Calculated properties

Task: estimate the HSE06 result for SbAs3O6 (P21).
Answer: formation energy from the elements -1.22 eV atom⁻¹

Task: estimate the r2SCAN result for tetragonal KLa2Sc2Ru2As2O5 (I4/mmm).
Answer: formation energy from the elements -2.62 eV atom⁻¹

Task: estimate the r2SCAN result for tetragonal Zn2SnSiP4 (I-4).
Answer: formation energy from the elements -0.33 eV atom⁻¹

Q: What does r2SCAN give for trigonal intermetallic Cu3Ga3Al (P-3m1)?
A: The formation energy from the elements is -0.12 eV atom⁻¹.